| formula | case | functional | remark | result |
|---|---|---|---|---|
| atomic F on the H-terminated Si(111) surface, with every outermost Si atom capped by one H | areal density of adsorbates: 0.87 nm⁻² | r2SCAN+rVV10 | not checked against measurements; a bond of the surface opens | adsorption energy, defined as E(adsorbate/surface) − E(surface) − E(free adsorbate) -3.34 eV; energy of adsorption from half an isolated F₂ molecule -2.48 eV |
| H₂/Ir(111) | - | rev-vdW-DF2 | this method missed its lab check | energy of adsorption (negative = exothermic) -0.05 eV |